DFT results

ErThAu2 in Pmma, 1 + 1 superlattice | r2SCAN (remark: doubtful: it includes the strain energy of another functional's geometry) | ΔE$_{f}$ -0.8 eV/atom
LaPtSi in No. 109 | PET-OMat-S (machine-learned potential) | ΔE$_{f}$ -1.2 eV/atom